Formula	Symmetry	System	Theory	Remark	Result
SiO2(101) (α-cristobalite, single SiOH: 4.9 nm⁻²)	-	surface O atom (bonded to Si, and to In of the adsorbate; 0.4 Å below the adsorbate-free surface's top heavy atom) beside the adsorbed product of the step O-InCl2* + Sb(SiMe3)3 → O-InCl(Sb(SiMe3)2)* + SiMe3Cl (earlier: InCl3 monomer binds at O-H and loses Cl as HCl), surface coverage 0.61 nm⁻²	r2SCAN on r2SCAN+rVV10 geometries	the product may have lower forms	ground-state partial charge on O from Bader analysis -1.48 e
GaF3 in the amorphous phase	-	ligand transfer F* + Si(CH3)4 → CH3* + SiF(CH3)3, which hands CH3 to a top Ga atom (originally bonded to 5 F), in-plane supercell area: 1.39 nm2	ωB97M-V//r2SCAN+rVV10	not checked against measurements; one site of one small amorphous model; the product has a lower form	ΔE (separated reactants → separated products) 0.35 eV; energy to desorb the gaseous product 1.37 eV
gaseous Mn(SiH3)(CO)5	-	name: pentacarbonyl(silyl)manganese	ωB97M-V//ωB97X-D3(BJ)	-	ΔE for cation relaxation from the neutral equilibrium structure -0.45 eV
acetylacetone (enol) adsorbed on GaN(10-10), with one OH on each top Ga and one H on each top N	-	intact molecule, surface coverage 1.01 nm^-2	r2SCAN+rVV10	not checked against measurements	ΔE_ads (negative means binding) -0.77 eV
CH2 adsorbed on Mo(110) with a precoverage of 1.7 C6H6 nm⁻²	-	periodic surface cell of 1.75 square nanometres	rev-vdW-DF2	this method missed its lab check on clean surfaces	formation energy w.r.t. CH4(g) + H2(g) 0.21 eV
HZO (HfZrO4)	No. 7	pair made of Sc at the Hf position and F at the O position (Sc_Hf–F_O), polar orthorhombic phase, Hf and Zr in alternate (001) planes, charge +1, spin 1/2, on the O site with 2 Hf and 1 Zr at a mean 2.11 Å, about C1 symmetry, nucleus: Zr with 7 O at 2.09 to 2.24 Å, 2.16 Å from the atom with the most spin	r2SCAN on HSE06 geometries	a lower, rearranged state exists; the isotropic part is numerically unsure by about 3 MHz; the isotropic part lacks core polarization; in a test radical the isotropic part was over 25% off the all-electron value	a_iso(⁹¹Zr) 11.2 MHz
aqueous-phase scission of the zirconium–oxygen bond in Zr(OH)3-OZr(OH)3 (a molecular model for ZrO2) by HF	-	2 extra explicit H2O, [etchant] = 1 M, incoming ligand coordinates to the metal first	PBE0-D3(BJ)/SMD//B3LYP-D4	this method missed its lab check; includes the metal's uptake of water; the metal may hold too few waters; forms with a further bridge, which can be much lower, were left out	complexation free energy at 25 °C (reactant complex minus separated reactants) -37.2 kJ/mol; relative Gibbs energy of TS1 (Zr-F formation, 25 °C, separated reactants taken as zero) -16.2 kJ/mol; relative free energy ΔG of IM1 at 25 °C (bond still intact, new ligand other than water at the metal centre, separated reactants taken as zero) -78.4 kJ/mol; G(TS2) − G(separated reactants) for H transfer at 25 °C -29.3 kJ/mol; ΔG(IM2) relative to isolated reactants (bond unbroken, new metal-bound group other than H₂O, T = 25 °C) -81.1 kJ/mol; free energy at 25 °C of the third activated complex (cleavage of the Zr-O bond) with the separated reactants taken as zero -37.5 kJ/mol
cubic Y2O3	Ia-3	Ni on Y's site, on the Y site with 6 O neighbours at a mean 2.28 Å, net spin 2 μB at charge -1 and 1 μB at charge -2, in a metastable form at charge -2	DFT-HSE06	one vibration describes it poorly; from an extrapolated curve; such values missed their lab check	dimensionless Huang–Rhys coupling constant S for the defect relaxing in charge state -2 from its charge -1 geometry 81
amorphous In-Ga-Zn oxide (In:Ga:Zn = 2:3:1)	-	O atom (bonded to 3 In and 1 Ga; to 2 In and 1 Ga without the defect; 3.54 Å from the defect) at an O vacancy (charge +2; the missing O was bonded to 2 In, 1 Ga and 1 Zn; nearest metals In at 2.3 Å, In at 2.6 Å, Zn at 2.7 Å, Ga at 2.7 Å and In at 3.4 Å)	DFT-r2SCAN	not checked against measurements; a learned potential made the glass; without the cell's charged background, about 0.2 eV higher per unit of positive charge; with the core hole its sign may differ	O 1s BE shift (initial state only) vs. mean O BE of the defect-free film 0.59 eV; initial-state O 1s core-level binding energy shift relative to the same atom in the defect-free structure 0.23 eV
a parallel bilayer of CdI2-type ZnBr2 on SnSe2 sliding from AbC AbC to AbC BcA stacking	-	sites lettered from the bottom, anions in capitals, strained to a common lattice	r2SCAN+rVV10	not checked against measurements; rough, as the fitted sliding curve is poor	sliding activation energy out of AbC AbC stacking 14.58 meV per unit cell; sliding energy barrier per unit area, starting from AbC AbC stacking 1.179 meV/Å²; interlayer slip barrier from AbC BcA stacking 10.11 meV per unit cell
bare α-Al2O3(0001)	-	reaction SiH4 → SiH3* + H* (dissociative adsorption), computational cell spanning 1.37 nm^2	r2SCAN+rVV10	-	zero-point energy correction to the adsorption energy before reaction 0.07 eV
clean nickel (111) surface	-	ordered monolayer of the amine C4H11N (R-NH2 → RNH2*, R = butyl), Γ = 5.5 molecules nm⁻², 2/cell	BEEF-vdW on rev-vdW-DF2 geometries	not checked against measurements	SAM formation energy per molecule vs the unfunctionalized surface and gas-phase precursor (negative if exothermic) -0.55 eV; bare-surface work function Φ_0 5.28 eV
Cl on O's site in amorphous In-Ga-Zn oxide (In:Ga:Zn = 1:1:2)	-	-	DFT-r2SCAN	a learned potential made the glass; not checked against measurements	standard deviation over sites of the reaction energy for filling the O vacancy from ½Cl2 (charge +2 when empty, +1 when filled, Fermi level at the CBM) 0.76 eV
perovskite BaZrO3 with 2 Er substituting for Zr and 1 O vacancy per 8 formula units	-	lowest-energy arrangement found, fully relaxed cell, space group Pmm2, pseudocubic a ≤ b ≤ c	DFT (LDA)	the same calculation in r2SCAN+rVV10 missed its lab check; the cell is polar, so this may be a frozen ferroelectric's response	soft-mode frequency (E ∥ a) 78 cm-1; ω_soft (E ∥ b) 122 cm-1; soft-mode wavenumber along c 138 cm-1; soft-mode fraction of the ionic dielectric constant along a 0.11; fractional soft-mode contribution to ε_ion along b 0.20; relative contribution of the soft mode to the lattice dielectric constant along c 0.16
SiGe:Be (F-43m, N_Be = 3.7×10²⁰ cm⁻³, 1.56% of Si sites)	-	ordered alloy, periodic neutral dopants on -43m-symmetry sites, pristine r2SCAN cell	DFT-r2SCAN	not checked against measurements	average Be nearest-neighbor distance 2.254 Å; displacement of the Be atom from its ideal lattice site 0.00 Å; average distance from the original host atom to its nearest neighbors before substitution 2.402 Å
InF3(01-12)	-	ligand transfer F* + CCl4 → Cl* + CFCl3, which hands Cl to a top In atom (originally bonded to 6 F), 1.17 nm² cell	RPBE//r2SCAN+rVV10	r2SCAN+rVV10 missed its lab check on barriers; includes a rearrangement after desorption; the saddle may be that of another motion	overall activation energy with desorption included, taken as the largest climb from any state to a later one 1.48 eV
Zn2SnO4 (P4122) containing 7.7×10²⁰ cm⁻³ substitutional W on Sn sites (6.25% site fraction)	-	neutral dopants on a regular lattice, r2SCAN cell of the dopant-free crystal, SOC off	DFT-r2SCAN	the same calculation in HSE06 missed its lab check; dopant states pin the Fermi level, so the carrier count is an estimate	optical effective mass for E ∥ c (pure host, rigid bands, equal electron count) 0.394 mₑ; in-plane (⊥ c) electron optical mass for the rigid-band host at equal carrier concentration 0.388 mₑ
gaseous InCl(NMe2)2	-	name: chlorobis(dimethylamido)indium	G0W0@ωB97X-D3(BJ)//ωB97X-D3(BJ)	not checked against measurements	binding energy of the occupied level numbered 14 from the HOMO, degenerate sets counted once 19.9 eV; binding energy of the occupied level numbered 15 from the HOMO, degenerate sets counted once 22.8 eV; binding energy of the occupied level numbered 16 from the HOMO, degenerate sets counted once 23.6 eV; binding energy of the occupied level numbered 17 from the HOMO, degenerate sets counted once 24.7 eV; binding energy of the occupied level numbered 18 from the HOMO, degenerate sets counted once 25.1 eV; binding energy of the occupied level numbered 19 from the HOMO, degenerate sets counted once 27.5 eV
single Al adatom at an Ti-substituted A-type step of Al(111), with every second edge atom replaced by Ti	-	-	transition-state theory on r2SCAN+rVV10 with PBEsol's prefactor	this method missed its lab check on barriers; probably depends on the cell's size; the slab's magnetism may be an artefact; the added element's arrangement is assumed	per-path rate constant for interlayer hopping down the step at 25 °C 230000 s⁻¹; per-path rate constant for interlayer hopping down the step at 100 °C 7e+06 s⁻¹; per-path rate constant for interlayer hopping down the step at 250 °C 3.3e+08 s⁻¹; per-path rate constant for interlayer hopping down the step at 400 °C 2.9e+09 s⁻¹
antipolar orthorhombic (Pbca) HfO2 with Gd on 12.5% of the cation sites and compensating vacancies on 3.12% of the O sites	-	clamped to the polar phase's (001) plane at +2% biaxial strain, in its own lowest orientation, one quasi-random Hf28Gd4O62 cell	DFT-r2SCAN	not checked against measurements	shortest edge length of the pseudo-cubic unit cell 5.003 Å; b_pc (a_pc ≤ b_pc ≤ c_pc) 5.179 Å; length of the longest pseudocubic cell edge 5.379 Å
4-atom Mn nucleus on a Rh(111) substrate	-	putative global minimum, unreacted with the surface	r2SCAN+rVV10	this method missed its lab check; the slab's magnetism may be an artefact	−E_form per atom of the adsorbed cluster, relative to isolated adatoms (positive = stable) 0.10 eV; detachment energy of one atom to an isolated adatom 0.09 eV; E_bind per atom, free-atom reference (positive = stable) 3.82 eV; reaction energy for dissociation into adsorbed fragments of 2 and 2 atoms 0.38 eV
*CHCHN → *C2H2 + *N on the Co/Si-terminated CoSi2(110) facet	-	-	rev-vdW-DF2	this method missed its lab check	activation barrier relative to the adsorbed reactant 1.45 eV
Al5Mo	R-3c	interstitial C next to a vacancy of Al, vacancy on the 18e Al site, in a hole beside the vacant site	DFT-r2SCAN	-	Ω_rel (supercell size: 192 sites) 3.5 Å3; separation between the defect atom and its nearest Al neighbour 1.96 Å; offset of the C atom from the centre of the vacant lattice site 2.03 Å
Ru at the coincidence interface between Rh(111) and bcc Ta(110)	-	1 solute per 0.75 nm², 6:5 surface unit cell match, twist angle 19.5°, Ta strain -0.4% and -2.4%	DFT-PBEsol	not checked against measurements; an idealized interface, with no sites tried inside the Ta	min E_seg vs. substitutional solute in bulk Rh (E_seg < 0: segregation favored) 0.05 eV